Calculated properties

The band of the rock of CH3 bonded to C (mixed with the wag of CH2 bonded to C and Zn; the 2nd highest in wavenumber of 4 such; one mode per cell) at the reacting site before the step ZnEt* → Zn* + Et* (earlier: ZnEt2 dissociates at its bond to Et) on clean Ru(0001) (1.0 nm² cell) was studied in rev-vdW-DF2 (remark: such values missed their lab check in r2SCAN+rVV10), where its harmonic vibrational frequency equals 1110 cm-1.